Simulation summary

LAK run on tetragonal Pt₄NiCu₅ [P4/mmm, tetragonal], (001)-plane biaxial strain: -1% finished: net magnetic moment = 0.11 μB per atom
PET-OMAD-S (machine-learned potential) run on monoclinic Hg₅Al₂ [C2/c, monoclinic] finished: bulk modulus = 51 GPa
PET-OMat-S (machine-learned potential) run on rhombohedral HfCoNiSi₃ [R3m, rhombohedral], (0001)-plane biaxial strain: +1.5% finished: volume = 14.8 Å³ per atom
r2SCAN+D3(BJ) run on 3R-GaSe, +1.5% strain along [11-20], no Poisson relaxation finished: mean electron effective mass = 0.14 electron masses [observed: unstrained GaSe (phase not stated): electron mass 0.17 m_e (in the basal plane, direct-gap conduction band minimum)]
DFT (LDA) run on tetragonal CoPd₄Ni₂Cu [P4mm, tetragonal], (001)-plane biaxial strain: +2% (remark: doubtful: the k-mesh, or the interpolation on it, may be too coarse) finished: net magnetic moment = 0.54 μB per atom
PET-OMat-S (machine-learned potential) run on monoclinic Pt₃AgRu₄ [P2/m, monoclinic] (remark: without LO-TO splitting) finished: highest zone-center phonon frequency = 225 cm⁻¹
BEEF-vdW run on GeSi2 [P-3m1], +1.2% biaxial strain in the (0001) plane finished: computed band gap = 0.33 eV
PET-OMat-S (machine-learned potential) run on trigonal NiCu [P3m1, trigonal], pressure: 8 GPa finished: volume = 10.8 Å³ per atom